Relaxed structures from a DFT study of amorphous Ru30W45N25; melt-quenched

They can include metastable forms, forms that only their symmetry keeps from distorting, and reference structures, such as a clean host or a free molecule. Many lattices were held, and may come from another functional. Learned potentials proposed many of the starting structures, and made any amorphous part.

A cell of the glass (35 N, 42 Ru and 63 W atoms), relaxed in PBEsol with its volume free:
140
Lattice="12.1511 0 0 0 12.1511 0 0 0 12.1511" pbc="T T T"
Ru 2.212 4.908 0.126
Ru 5.096 8.696 0.088
W 2.38 12.033 0.104
W 10.759 8.726 0.602
N 4.222 5.461 0.657
N 11.52 6.862 0.697
N 0.606 9.248 0.668
W 2.016 2.388 0.828
N 8.656 3.932 0.836
Ru 10.919 11.62 0.752
Ru 4.458 1.306 0.922
Ru 7.428 7.793 0.884
N 11.128 4.311 1.041
W 9.782 5.814 0.956
W 10.156 2.448 1.095
N 3.484 7.969 1.322
N 0.073 2.126 1.419
Ru 8.748 10.245 1.471
N 5.824 3.254 1.563
W 7.015 5.039 1.62
W 1.555 7.739 1.576
Ru 4.167 10.921 1.716
Ru 6.619 0.004 1.923
Ru 1.292 10.586 2.043
W 3.984 4.048 2.124
N 1.364 5.821 2.145
W 4.916 6.77 2.156
W 0.434 4.105 2.325
N 8.367 6.466 2.293
Ru 9.16 0.546 2.491
Ru 6.13 9.402 2.518
Ru 7.924 2.905 2.716
Ru 11.641 6.784 2.732
N 2.246 3.068 2.83
W 9.38 8.164 2.79
W 0.153 0.724 2.891
W 2.824 0.97 3.092
W 10.832 10.592 3.06
W 5.406 2.054 3.215
W 3.484 8.85 3.277
N 3.467 5.42 3.586
Ru 10.256 2.7 3.793
W 9.12 5.142 3.755
W 7 7.085 3.779
W 7.9 10.537 3.949
W 0.625 8.792 4.027
W 5.194 11.466 4.128
Ru 6.209 4.515 4.233
W 1.764 6.279 4.247
Ru 7.321 0.853 4.297
N 9.608 9.498 4.327
Ru 2.355 11.054 4.424
W 1.011 2.717 4.543
Ru 11.549 4.894 4.522
N 11.232 11.911 4.539
N 3.965 1.958 4.692
Ru 4.552 6.579 4.858
W 3.666 3.914 5.045
N 3.979 9.989 4.995
N 8.677 6.678 5.11
Ru 10.847 7.422 5.153
W 5.858 8.91 5.22
W 9.572 0.634 5.33
W 8.085 3.251 5.399
Ru 2.652 8.584 5.766
Ru 10.99 10.118 5.763
W 8.596 8.681 5.913
W 0.173 0.587 5.967
Ru 2.699 1.158 6.023
W 5.589 2.001 6.037
N 5.211 0.025 6.31
W 10.934 3.087 6.269
W 6.964 6.417 6.316
N 1.673 6.938 6.264
Ru 9.548 5.412 6.469
W 7.15 11.281 6.468
N 9.214 2.029 6.74
W 0.106 5.788 6.717
Ru 5.298 4.593 6.915
Ru 2.764 5.41 6.929
W 0.25 8.546 6.935
W 4.455 10.387 7.041
W 1.621 10.902 6.973
N 6.851 3.232 7.122
W 1.355 3.179 7.215
W 4.555 7.371 7.392
N 11.871 1.737 7.563
N 3.272 8.838 7.901
W 6.689 8.954 7.879
Ru 9.277 9.908 8.049
N 7.35 0.322 8.124
W 9.246 0.519 8.106
Ru 3.64 2.551 8.051
N 12 4.351 8.139
N 11.452 7.17 8.086
W 8.806 3.548 8.16
Ru 8.713 7.282 8.261
Ru 11.665 10.866 8.313
W 5.4 0.48 8.42
W 1.187 0.946 8.798
W 6.136 3.096 9.063
W 10.623 5.614 9.099
W 6.443 6.297 9.089
Ru 3.204 11.521 9.051
W 11.18 2.774 9.211
N 7.595 4.72 9.163
Ru 1.235 5.52 9.158
W 4.058 4.947 9.324
W 1.781 9.214 9.293
N 4.436 6.982 9.39
W 11.093 8.625 9.441
Ru 7.274 10.942 9.508
W 4.667 9.135 9.579
N 1.894 7.272 9.666
W 1.795 3.329 10.04
Ru 10.554 0.046 10.182
W 8.736 2.112 10.41
W 3.875 1.633 10.461
W 7.284 8.377 10.559
N 1.953 10.788 10.607
N 1.849 1.349 10.853
Ru 9.449 7.347 10.935
Ru 6.315 0.986 11.043
N 6.972 2.955 10.957
N 3.46 3.86 10.977
N 9.884 5.375 11.012
Ru 9.34 10.123 11.014
W 3.253 7.062 11.093
W 0.052 10.444 11.13
N 10.527 2.84 11.162
W 7.982 4.765 11.193
Ru 0.543 7.108 11.173
Ru 4.58 11.21 11.192
W 11.793 4.479 11.294
W 12.079 1.47 11.466
Ru 5.749 6.2 11.656
W 5.275 3.61 11.795
Ru 2.616 9.469 12.025
W 6.805 10.56 12.005
Ru 8.661 0.296 12.099

A cell of the glass (35 N, 42 Ru and 63 W atoms), relaxed in PBEsol with its volume free:
140
Lattice="12.1977 0 0 0 12.1977 0 0 0 12.1977" pbc="T T T"
Ru 10.536 3.819 0.128
W 2.684 7.294 0.095
W 2.16 10.127 0.133
W 0.97 4.379 0.295
N 10.366 0.529 0.741
W 3.206 2.487 0.728
W 8.936 11.135 0.656
N 1.188 2.365 0.848
Ru 6.239 11.562 0.875
N 2.433 5.528 1.108
N 7.659 7.279 1.059
W 0.031 8.992 1.15
N 10.298 9.741 1.239
Ru 5.54 7.286 1.259
W 1.664 0.334 1.407
W 8.04 3.487 1.429
Ru 5.449 4.255 1.498
N 11.278 7.182 1.817
W 9.355 7.996 1.82
Ru 7.769 1.005 1.945
Ru 5.125 1.501 1.997
N 9.78 4.002 2.049
Ru 3.994 11.138 1.987
Ru 1.003 6.626 2.065
Ru 11.305 11.436 2.114
W 10.432 2.005 2.224
W 3.367 8.623 2.276
N 8.09 9.441 2.475
W 3.736 5.952 2.597
Ru 6.005 9.511 2.616
W 0.945 2.768 2.834
W 11.411 4.738 2.752
W 7.354 6.131 2.823
N 6.939 4.128 3.022
N 11.992 9.698 3.021
W 1.467 10.711 3.218
Ru 3.644 3.333 3.307
N 9.285 6.648 3.305
W 8.187 11.069 3.548
W 2.976 0.884 3.573
Ru 5.848 11.97 3.66
Ru 1.73 4.913 3.872
W 6.776 2.264 3.956
N 2.369 9.088 3.996
N 0.874 6.761 4.113
W 12.17 0.894 4.31
Ru 9.206 1.327 4.315
W 5.575 7.576 4.253
W 8.489 8.387 4.342
W 5.648 4.706 4.489
W 4.138 10.105 4.541
W 11.086 10.473 4.604
N 4.167 6.143 4.739
N 2.637 11.432 4.809
Ru 11.109 3.208 4.875
W 9.778 5.61 4.918
W 2.571 7.353 4.917
N 9.474 11.615 4.921
N 5.655 1.03 5.151
Ru 6.558 9.919 5.297
N 10.186 8.854 5.391
Ru 4.118 2.181 5.62
Ru 1.53 2.916 5.551
Ru 8.468 3.549 5.598
Ru 7.414 6.236 5.565
W 0.16 5.616 5.699
Ru 1.757 9.873 5.923
Ru 12.063 8.218 6.062
W 1.984 0.424 6.259
N 4.975 3.961 6.25
W 3.203 4.885 6.271
N 4.973 10.825 6.375
W 7.066 1.203 6.517
W 9.223 10.444 6.626
W 9.864 1.489 6.769
N 10.534 5.859 6.772
Ru 11.675 11.39 6.928
W 9.579 7.77 7.023
W 6.905 8.125 7.15
Ru 0.044 1.759 7.344
N 8.465 0.006 7.376
W 4.52 0.255 7.435
Ru 2.176 7.549 7.436
W 4.002 9.42 7.449
Ru 10.673 3.954 7.508
W 6.169 5.125 7.457
W 6.787 10.854 7.71
Ru 2.812 2.359 7.841
Ru 8.624 5.559 7.834
Ru 5.394 2.709 7.891
N 1.027 0.105 8.02
W 0.984 4.182 7.956
N 2.487 5.614 7.977
Ru 8.151 3.063 8.095
W 11.834 6.715 8.138
Ru 4.741 7.063 8.185
Ru 11.164 9.242 8.423
W 1.442 10.364 8.436
N 3.317 0.78 9.028
Ru 3.898 4.593 9.048
W 9.52 11.918 9.097
W 8.513 9.22 9.225
N 5.706 11.875 9.154
W 6.862 1.315 9.436
N 8.861 1.708 9.545
W 7.28 6.793 9.533
Ru 5.752 9.022 9.569
Ru 10.901 2.424 9.753
W 1.509 0.642 9.924
W 1.919 6.079 9.879
Ru 9.915 6.922 9.852
W 3.076 8.609 9.894
N 10.196 10.151 9.911
W 3.955 11.143 9.851
W 6.279 4.045 10.041
W 9.134 4.417 10.146
N 11.468 0.435 10.175
W 4.125 2.197 10.209
Ru 1.61 3.198 10.22
Ru 11.775 4.909 10.156
N 1.418 9.617 10.416
Ru 0.281 7.932 10.466
W 11.989 10.701 10.737
W 6.927 11.131 10.685
W 4.94 6.748 10.802
N 8.824 11.883 11.068
N 7.708 3.434 11.563
W 3.549 4.615 11.6
Ru 7.346 8.487 11.619
Ru 10.117 8.951 11.569
W 8.933 1.656 11.683
N 1.082 11.949 11.719
N 5.536 4.928 11.759
N 9.427 5.671 11.776
W 11.878 1.466 11.949
W 6.189 1.867 11.902
Ru 3.958 0.17 11.992
W 7.381 5.703 12.085
W 4.852 9.443 12.087
W 11.218 6.494 12.163

A cell of the glass (35 N, 42 Ru and 63 W atoms), relaxed in PBEsol with its volume free:
140
Lattice="12.2411 0 0 0 12.2411 0 0 0 12.2411" pbc="T T T"
Ru 4.522 4.299 0.023
W 10.721 7.67 0.036
Ru 3.436 12.066 0.014
N 11.642 5.904 0.081
W 3.057 6.84 0.38
W 8.31 10.699 0.527
W 7.909 1.292 0.598
Ru 9.209 5.462 0.609
W 0.156 1.13 0.842
W 11.373 10.321 0.795
N 1.306 2.815 0.873
W 5.751 11.667 0.924
Ru 6.771 5.423 1
Ru 1.152 8.582 0.959
Ru 10.001 2.871 1.131
N 5.9 1.372 1.207
Ru 3.66 9.46 1.27
Ru 0.815 5.99 1.493
W 5.646 7.619 1.484
Ru 1.443 11.193 1.519
Ru 10.073 0.237 1.645
W 2.559 4.259 1.65
N 10.421 8.674 1.723
Ru 2.592 1.394 1.828
W 8.453 7.81 1.78
W 6.154 3.09 2.128
Ru 6.588 9.729 2.464
N 8.054 2.2 2.648
W 0.096 3.389 2.644
Ru 10.744 5.299 2.646
Ru 4.643 5.125 2.664
W 8.408 4.335 2.89
W 9.502 10.091 2.922
W 2.876 7.35 2.97
W 3.929 11.225 3.042
N 5.938 11.664 2.968
W 7.865 0.083 3.071
W 11.528 7.695 3.109
N 4.872 6.994 3.221
N 3.54 0.888 3.486
W 1.366 9.668 3.469
W 11.653 11.719 3.455
N 1.853 3.751 3.618
Ru 6.875 6.418 3.582
W 9.818 1.925 3.69
N 11.5 9.701 3.714
N 5.667 2.385 3.916
W 3.654 2.812 3.941
N 3.324 9.347 3.871
W 1.082 5.592 4.115
N 1.129 7.672 4.107
Ru 1.832 0.062 4.181
N 11.726 2.385 4.202
Ru 9.309 6.799 4.279
W 5.065 8.487 4.558
W 7.785 8.928 4.728
W 5.875 4.193 4.903
W 6.066 11.105 4.891
W 11.086 4.074 5.225
Ru 3.69 5.676 5.334
W 9.103 11.709 5.272
W 10.57 9.205 5.439
N 11.806 5.988 5.463
N 11.126 11.342 5.546
W 11.836 0.986 5.65
N 1.528 1.58 5.588
W 8.461 4.626 5.619
W 6.028 1.495 5.664
Ru 1.749 3.575 5.745
W 3.518 10.399 5.74
N 7.485 2.877 5.822
Ru 0.671 10.478 6.013
W 6.688 6.827 6.101
W 0.696 7.623 6.124
N 7.312 12.169 6.131
N 8.811 9.929 6.224
N 4.61 12.136 6.155
Ru 9.509 2.18 6.298
N 2.196 9.005 6.397
Ru 4.124 2.964 6.63
W 10.236 6.594 6.639
W 2.651 0.51 6.752
Ru 5.806 9.259 6.93
W 3.641 7.625 7.013
Ru 0.101 5.213 7.3
Ru 5.378 5.113 7.494
Ru 12.105 2.657 7.592
W 8.32 8.547 7.577
W 2.683 4.991 7.661
W 6.814 2.961 7.809
Ru 7.932 5.661 7.937
Ru 11.592 8.901 7.865
Ru 4.906 0.817 8.034
W 7.097 11.706 8.005
W 10.052 4.062 8.186
Ru 0.601 0.074 8.311
N 8.765 2.46 8.308
N 9.978 7.833 8.257
W 1.898 9.793 8.259
Ru 2.174 2.411 8.609
N 4.029 6.335 8.572
N 8.822 12.135 8.626
W 10.317 1.159 8.671
Ru 1.354 7.108 8.689
W 4.448 10.202 8.779
W 5.905 7.427 8.867
N 0.096 10.432 8.853
W 4.509 3.26 9.302
W 11.135 6.706 9.32
N 7.765 8.109 9.47
W 0.564 4.346 9.632
Ru 6.829 9.828 9.566
Ru 2.915 12.214 9.676
Ru 3.476 7.985 9.88
N 4.381 1.307 9.982
W 7.906 1.26 9.988
N 6.533 2.825 10.042
W 6.489 4.943 10.055
Ru 0.129 1.854 10.184
Ru 9.009 5.151 10.227
W 3.117 5.357 10.232
Ru 5.496 11.9 10.378
W 0.042 9.208 10.514
Ru 10.213 3.055 10.659
N 9.735 6.825 10.726
N 11.217 10.807 11.081
W 0.805 11.865 11.083
Ru 0.911 6.655 11.219
W 2.478 9.829 11.246
W 10.378 0.337 11.343
Ru 5.257 6.647 11.327
W 7.795 7.353 11.314
W 2.459 2.344 11.42
N 8.434 12.174 11.362
N 6.58 10.601 11.543
W 5.422 2.041 11.63
W 5.105 9.27 11.574
Ru 7.78 3.502 11.741
N 8.815 8.851 12.137
W 12.056 3.977 12.152
